DFT results

We ran HSE06 (relaxed in HSE06) on the N_O defect in melt-quenched amorphous InGaZnO$_{4}$ (quench rate: 270 K/ps) (O site, d(O–Ga) = 1.90, 2.04 Å and d(O–In) = 2.12, 2.30 Å in the pristine structure) (remark: a learned potential made the glass; not checked against measurements, and a related check on crystals missed; one site in one model) and found that its effective electron–electron correlation energy U is -0.69 eV. When interstitial O in amorphous In-Ga-Zn oxide (In:Ga:Zn = 4:2:3) (at a site where it rests at charge 0 as a peroxide ion, with O bonded to In at 2.11 Å, In at 2.29 Å, and O bonded to In at 2.17 Å, In at 2.21 Å) is calculated with HISS (remark: a learned potential made the glass; not checked against measurements, and a related check on crystals missed; a single hole may be bound too weakly; one site in one model), the effective electron–electron correlation energy U is -0.44 eV. When interstitial H near the interface of HfO2/SiO2 on Si(110) (2.7 Å into the amorphous SiO2 from interface 3, the second interface of SiO2 with HfO2, bonded to 1 O at charge +1, bonded to 1 Hf at charge -1) is calculated with HSE06 (remark: one site in one model; its depth differs with its charge; this method missed its lab check), the effective correlation energy U (negative for negative-U behavior), charge state 0 is -2.17 eV. When a Ga vacancy near the interface of Al2O3 on GaN(0001) (GaN (000$\bar{1}$) N-face against Al$_{2}$O$_{3}$, interface 2, 1.6 Å into GaN, site bonded to 4 N) is calculated with HSE06 (remark: one site in one model; the defect moves or rebonds away from this site; not converged with the cell's size; this method missed its lab check), the effective correlation energy U (negative for negative-U behavior), charge state +3 is 0.60 eV.